| Compound | Symmetry | experimental value | Functional | Result |
|---|---|---|---|---|
| TiAu2 | I4/mmm | - | vdW-DF-cx | Ti spin magnetic moment ms 0.39 μ_B |
| corundum-type Ti2O3 | R-3c | - | vdW-DF-cx | Ti spin magnetic moment ms 0.00 μ_B |
| Heusler Pd2TiIn | - | - | B3LYP | Ti spin magnetic moment ms 0.61 μ_B |
| alpha-TiPt | - | - | LDA | Ti spin magnetic moment ms 0.00 μ_B |
| perovskite YTiO3 | Pnma | ordered moment 0.77 μB (powder, for Ti, low temperature, neutron diffraction) | HSEsol | Ti spin magnetic moment ms 0.65 μ_B |
| Ti-Mn compound TiMn2 | P63/mmc, hexagonal | - | HSE06 | Ti spin magnetic moment ms 1.09 μ_B; Mn spin magnetic moment ms 4.00 μ_B |
| TiOBr | Pmmn | - | optB86b-vdW | Ti spin magnetic moment ms 0.00 μ_B |
| A15 Ti3Au | - | - | MS2 | Ti spin magnetic moment ms 0.00 μ_B |
| Ti2Ga | P63/mmc | - | MS2 | Ti spin magnetic moment ms 0.00 μ_B |
| CdI2-type TiCl2 | - | - | r2SCAN+D4 | Ti spin magnetic moment ms 1.42 μ_B |
| C14 TiCr2 | P63/mmc, hexagonal | - | PBE | Ti spin magnetic moment ms 0.00 μ_B; Cr spin magnetic moment ms 0.00 μ_B |
| Ti-Fe compound TiFe | Pm-3m, cubic | - | rVV10 | Ti spin magnetic moment ms 0.00 μ_B; Fe spin magnetic moment ms 0.00 μ_B |